Calculations on a neutral Ti vacancy in MgTi2Pd4Zn (R-3m) (32-atom cell) with DFT (PBEsol) yield a density of states within about 0.4 eV of the Fermi level of 0.822 states/eV per atom.

With r²SCAN+D3(BJ)-ATM, we obtain for orthorhombic Ca₃Mg₂Al (Cmmm) a density of states within about 0.4 eV of the Fermi level of 0.669 states/eV per atom.

Calculations on neutral antisite In on the Ag sublattice in monoclinic Ag₂InNiF₈ (P2/m) (periodic cell with 24 atoms) with rVV10 yield a density of states within about 0.4 eV of the Fermi level of 0.138 states/eV per atom, a spin polarisation near the Fermi level of -25.40 %, a net spin moment of the cell of 4 μB and a largest spin moment on one atom of 1.682 μB.

Calculations on a Mn dopant on a Cr site (14-fold site) in orthorhombic V₄MoCr₃ (Pmmm) (site fraction 1/12) with hybrid DFT (HSE06) yield a density of states within about 0.4 eV of the Fermi level of 0.656 states/eV per atom.